CaCu5-type ThCo5; optB86b-vdW; total magnetic moment per atom 0.98 Bohr magnetons per atom [experiment: saturation moment per atom = 0.783 μB (0 K)]
BaCo4In2Ge4 (I-42m); DFT-PBE; length of lattice vector a 6.802 Å; unit-cell parameter c 8.390 Å